- CCHC* → CHC* + C* on Ru(10$\bar{1}$1): r²SCAN+rVV10//rev-vdW-DF2 (remark: the same calculation in rev-vdW-DF2 missed its lab check) activation barrier relative to the adsorbed reactant 0.30 eV
- MoO$_2$(C$_2$H$_5$)F* dissociation to MoO$_2$(C$_2$H$_4$)F* + H* at the (110) surface of molybdenum: rev-vdW-DF2 (remark: this method missed its lab check) activation barrier relative to the adsorbed reactant 0.45 eV